Simulation summary

At the DFT-r2SCAN level, V3Cr2W3 (Fmmm) (remark: doubtful) shows an enthalpy of mixing ΔH_mix from the Im-3m end members V3W5 and V3Cr5 of 57.65 meV/atom.